Simulation summary

We ran GGA-PBEsol on monoclinic InB$_{3}$NP$_{3}$ (Pm) (at 12 GPa) and found that its power reflection coefficient at 589 nm is 48.52 %, its 193 nm refractive index is 1.786 and its absorption index k at 193 nm is 2.483.
When tetragonal Sn$_{5}$GaMg$_{4}$ (P4/mmm) (+3% uniaxial strain along [110]) is calculated with r²SCAN, the power reflection coefficient at 589 nm is 71.45 %, the 193 nm refractive index is 0.233 and the absorption index k at 193 nm is 2.038.
We ran GGA-PBEsol on hexagonal TiB$_{2}$ (P6/mmm) (on the lattice of InB2) and found that its power reflection coefficient at 589 nm is 52.25 %, its 589 nm refractive index is 2.893, its absorption index k at 589 nm is 3.013, its 193 nm refractive index is 1.481 and its absorption index k at 193 nm is 2.389.
When TiNb3Se8 (P-3m1) is calculated with r2SCAN+rVV10, the power reflection coefficient at 589 nm is 25.77 %, the 589 nm refractive index is 1.868, the absorption index k at 589 nm is 1.357, the 193 nm refractive index is 1.486 and the absorption index k at 193 nm is 1.760.
We ran AM05 on orthorhombic SnPb$_{3}$Se$_{3}$Te (Amm2) and found that its power reflection coefficient at 589 nm is 63.95 %, its 589 nm refractive index is 5.712, its absorption index k at 589 nm is 4.280, its 193 nm refractive index is 1.291 and its absorption index k at 193 nm is 1.300.
We ran MGGAC on WAlSe4 (C2/m) and found that its power reflection coefficient at 589 nm is 39.53 %, its 589 nm refractive index is 3.001, its absorption index k at 589 nm is 1.961, its 193 nm refractive index is 2.204 and its absorption index k at 193 nm is 1.765.
When Ruddlesden-Popper ZrBa$_{2}$O$_{4}$ (I4/mmm) (+1% uniaxial strain along [001]) is calculated with HSE06+BSE, the power reflection coefficient at 589 nm is 13.59 % and the 589 nm refractive index is 2.168.
We ran LAK on tetragonal MnW$_{2}$Ti (P4/nmm) and found that its power reflection coefficient at 589 nm is 54.24 %, its 589 nm refractive index is 4.088, its absorption index k at 589 nm is 3.138, its 193 nm refractive index is 1.299 and its absorption index k at 193 nm is 3.036.